{"compound": "ScPb2TaO6", "space_group": "Amm2", "system": "substitutional Bi on the Pb site (BiPb), substitution level 1/6", "method": "r2SCAN+SOC", "remark": "doubtful: it includes the strain energy of another functional's geometry", "substitutional energy [eV]": 2.08}
{"compound": "NaAlSi", "space_group": "P4/nmm", "system": "substitutional Ga on the Si site (GaSi), substitution level 1/8", "method": "optB86b-vdW", "remark": "doubtful: it includes the strain energy of another functional's geometry", "substitutional energy [eV]": 0.15}
{"compound": "ScInGa2O6", "space_group": "R3", "system": "Sn substituting for In, 1 in 4", "method": "PBEsol", "substitutional energy [eV]": 1.38}
{"compound": "ThRhSi3", "space_group": "I4mm", "system": "substitutional Al on the Si site (AlSi) (4-fold site), substitution level 1/15", "method": "r2SCAN", "substitutional energy [eV]": -0.25}
{"compound": "Sn2CGe", "space_group": "Cm", "system": "substitutional Ga on the Sn site (GaSn) (next to 1 C), substitution level 1/18", "method": "revPBE+D3(BJ)", "remark": "doubtful: it includes the strain energy of another functional's geometry", "substitutional energy [eV]": -0.71}
{"compound": "Ba2ZrSnO6", "space_group": "Fm-3m", "system": "substitutional Ti on the Sn site (TiSn), substitution level 1/4", "method": "MACE-MPA-0+D3(BJ) (machine-learned potential)", "substitutional energy [eV]": -3.87}
{"compound": "Sc3AlN4", "space_group": "I4/mmm", "system": "substitutional S on the N site (SN) (next to 1 Al and 5 Sc), substitution level 1/16", "method": "PBE", "remark": "doubtful", "substitutional energy [eV]": 1.50}
{"compound": "cotunnite-type BaH2", "system": "substitutional La on the Ba site (LaBa), substitution level 1/8", "method": "PBEsol", "substitutional energy [eV]": 0.41}
{"compound": "BiSb3S3Te3", "system": "Mg substituting for Sb (site 2 of 3) in a sheet, 1 in 6", "method": "LDA", "remark": "doubtful: it includes the strain energy of another functional's geometry", "substitutional energy [eV]": -1.20}
{"compound": "SnCdSeTe", "space_group": "R3m", "system": "substitutional Sb on the Sn site (SbSn), substitution level 1/7", "method": "rVV10", "remark": "doubtful", "substitutional energy [eV]": 0.57}
{"compound": "Mg2Zn5O7", "space_group": "R3m", "system": "substitutional Ag on the Zn site (AgZn) (site 5 of 5), substitution level 1/15", "method": "WC", "remark": "doubtful: it includes the strain energy of another functional's geometry", "substitutional energy [eV]": 4.05}
{"compound": "ScAl3O6", "space_group": "R3", "system": "F substituting for O (site 1 of 2), 1 in 24", "method": "PBEsol", "substitutional energy [eV]": 2.75}